Simulation summary

Within r2SCAN, Ag2GeS3 (Cc) (-1.5% (001) biaxial strain) is found to have a hole mass (harmonic mean over directions) of 0.452 m_e, an energy relative to the unstrained cell of 2.760 meV/atom and a mean in-plane stress, positive in tension of -1.265 GPa. Ca4MgCdP2As2 (Cm) was studied in r2SCAN, where its hole mass (harmonic mean over directions) equals 0.620 m_e. Within PBEsol, Ba3Be3As2PH3 (R3) (+0.8% biaxial strain in the (10-10) plane) (remark: doubtful: two programs disagree under PBEsol) is found to have a hole mass (harmonic mean over directions) of 1.766 m_e. Within MGGAC, HgZn4S3Se2 (I-4m2) is found to have a hole mass (harmonic mean over directions) of 0.475 m_e. Cs2TlCl5 (I4mm) (uniaxial [110] strain of +0.75%) was studied in PBEsol, where its hole mass (harmonic mean over directions) equals 2.003 m_e, its energy relative to the unstrained cell equals 0.027 meV/atom and its uniaxial stress, positive in tension equals 0.072 GPa. Within WC, MgZrSe2 (P6_3/mmc) (remark: doubtful: the gap is so narrow that the bands may be inverted) is found to have a hole mass (harmonic mean over directions) of 0.379 m_e. C6H12O6Re2S2 (P-1) was studied in r2SCAN+rVV10 (remark: doubtful), where its hole mass (harmonic mean over directions) equals 4.263 m_e. Within MS2, Al5As4Sb (I-4) is found to have a hole mass (harmonic mean over directions) of 0.278 m_e. Within r2SCAN, LaLi2BiS4 (P2/m) is found to have a hole mass (harmonic mean over directions) of 0.419 m_e. Within r2SCAN, M'-type LuTaO4 (ε_biax = +2% in the (100) plane, all other strains zero) is found to have a hole mass (harmonic mean over directions) of 1.422 m_e, an energy relative to the unstrained cell of 7.920 meV/atom and a mean in-plane stress, positive in tension of 5.169 GPa. Within PBEsol+D3(BJ), Cd5PbS3Se3 (P3m1) is found to have a hole mass (harmonic mean over directions) of 0.388 m_e. Within r2SCAN, InAl5N6 (P3m1) (ε_biax = -3% in the (0001) plane, all other strains zero) is found to have a hole mass (harmonic mean over directions) of 0.810 m_e and a mean in-plane stress, positive in tension of -16.48 GPa. Ga3Se2S (P3m1) (-0.75% (0001) biaxial strain) was studied in TASK, where its hole mass (harmonic mean over directions) equals 0.571 m_e. Within r2SCAN, NaClF (I4/mmm) (-0.8% biaxial strain in the (110) plane) is found to have a hole mass (harmonic mean over directions) of 1.688 m_e, an energy relative to the unstrained cell of 0.413 meV/atom and a mean in-plane stress, positive in tension of -0.429 GPa. A 2D sheet of InSiTe3 (in-plane εxx = εyy = -1.5%) was studied in r2SCAN, where its hole mass (harmonic mean over directions) equals 0.325 m_e, its energy relative to the unstrained cell equals 4.753 meV/atom and its mean in-plane stress, positive in tension equals -1.188 N/m. Within r2SCAN+rVV10, C3H6N10O3 (P1) is found to have a hole mass (harmonic mean over directions) of 1.859 m_e.